Q: What does hybrid DFT (HSE06) give for an Ir atom occupying an Al lattice site (Ir_Al) in AlGa7As8 (space group No. 216) (atomically ordered alloy)?
A: The nearest-neighbour Ir–As distance, charge state -1 is 2.36 Å and the magnitude of the Ir displacement from its lattice site for defect charge -1 is 0.15 Å.